DFT results

PtAl$_2$ in Fm$\bar{3}$m, fluorite phase, compressive loading parallel to [111], uniaxial stress condition by DFT-r2SCAN (remark: past the first instability in r2SCAN) → lateral strain normal to both the load axis and [1$\bar{1}$0] at 20% axial compression 6.9 %, lateral strain normal to both the load axis and [1$\bar{1}$0] at 22% axial compression 7.6 %, lateral strain normal to both the load axis and [1$\bar{1}$0] at 24% axial compression 8.5 %
Mo in Im-3m, ordered alloy with Ta on 1 of 16 Mo sites, neutral Mo15Ta cell of symmetry Pm-3m, in tension along [100], other stresses relaxed by DFT-r2SCAN → transverse strain along [010] at 13.4% tensile strain -3.5 %, transverse strain along [010] at 15% tensile strain -4.1 %, transverse strain along [010] at 17.5% tensile strain -5.0 %
Cu in Fm-3m, ordered alloy with Mo on 1 of 16 Cu sites, neutral Cu15Mo cell of symmetry Im-3m, in tension along [110], other stresses relaxed by DFT-r2SCAN (remark: run without spin, though a magnetic state lies lower at the highest stress) → lateral strain normal to both the tensile axis and [001] at 8.1% elongation 2.6 %, lateral strain normal to both the tensile axis and [001] at 8.8% elongation 3.0 %, lateral strain normal to both the tensile axis and [001] at 10% elongation 4.2 %